First-principles data

According to r2SCAN+U, erbium cobaltite perovskite has an Er-projected ⟨ωph⟩ of 142 cm-1, a Co-projected ⟨ωph⟩ of 332 cm-1 and an O-projected ⟨ωph⟩ of 480 cm-1.